Calculations on a two-dimensional (2D) nanosheet of SrPb2O2Cl2 in C2/m (2 ML) with HSE06 yield a CBM depth below vacuum of 2.95 eV.

Calculations on a (010)-oriented surface of Ti2TaAl3 in Cmmm (17.8 Å thick film) with PBEsol yield an electronic DOS in a window of about ±0.2 eV centered on the Fermi energy of 0.732 states/eV per atom.

Calculations on the (110) surface of TiRuFeGe in F-43m (6.2 Å film) with r2SCAN (remark: doubtful) yield a net magnetization of 0.39 μB per atom.

Calculations on substitutional In on the Mg site (InMg) in MgLaY in I4mm (sublattice concentration 1/9) with r2SCAN yield an energy of substitution of -1.04 eV.

With r2SCAN, we obtain for a (11-20)-oriented surface of Pb4SnS5 in R-3m (6.2 Å thick film) a calculated lowest direct bandgap of 0.654 eV.

With BEEF-vdW, we obtain for a (110)-oriented surface of TiAuZn2 in F-43m (6.6 Å thick film) (remark: doubtful: it includes the strain energy of another functional's geometry) a surface energy σ of 1.20 J m⁻².

Calculations on GaAlNSb in Cc with r2SCAN yield an effective mass of electrons of 0.10 mₑ.

With rev-vdW-DF2, we obtain for Ge2TeSeS5 in Cm a formation enthalpy of -0.17 eV atom⁻¹.

With r2SCAN, we obtain for substitutional As on the Te site (AsTe) (site 2 of 2) in Cd4STe3 in Pmn2_1 (8.33% As substitution) a unit-cell parameter a of 8.933 Å, a unit-cell parameter b of 7.792 Å, a c lattice constant of 7.364 Å, an avg. dopant–NN distance (4 neighbors) of 2.598 Å and a volumetric strain based on volume per atom of -1.511 %.

Calculations on a (100)-oriented surface of Cu5Ge in Cmmm (5.5 Å thick film) with r2SCAN yield a surface energy σ of 1.49 J m⁻².

With PET-OMat-S (machine-learned potential), we obtain for Pt substituting for Ir in TiIrCo6 in P4/mmm (1 in 4) an energy of substitution of -0.14 eV.

With PBEsol, we obtain for LiCd2GaS4 in I-42m a unit-cell parameter a of 5.723 Å, a c lattice constant of 10.92 Å, a D_calc of 3.989 g/cc, an average nearest-neighbor distance ⟨d_NN⟩ of 2.373 Å and a mean nearest-neighbour (NN) distance of sulfur for a coordination number of 4 of 2.444 Å.

With HSE06, we obtain for a (111)-oriented surface of L12 PtNi3 in Pm-3m (6.2 Å thick film) a calculated VBM–CBM gap of 0.00 eV.

With MACE-MPA-0 (machine-learned potential), we obtain for the (110) surface of VRuCoGa in F-43m (4.1 Å film) a surface energy σ of 1.95 J m⁻².

Calculations on Y2Cu3Ga2 in C2/m with r2SCAN+SOC yield a formation enthalpy of -0.46 eV atom⁻¹.

Calculations on a (110)-oriented surface of NbMoPt4 in Pmmm (6.8 Å thick film) with WC (remark: doubtful: it includes the strain energy of another functional's geometry) yield a surface energy σ of 2.36 J m⁻².